| Compound | Symmetry | System | Theory | Valence band maximum below the vacuum level [eV] |
|---|---|---|---|---|
| PbF2 | Fm-3m | (111) surface, 10.4 Å film | GGA-PBE | 6.66 |
| Cs2BrCl(11-20) surface | R-3m | 7.5 Å film | GGA-PBEsol | 5.24 |
| ZnGeN2(010) surface | P21/c | 15.9 Å film | HSE06@PBE | 6.87 |
| InGaAsSb(11-20) surface | R3m | 8.8 Å film | DFT-LDA | 4.82 |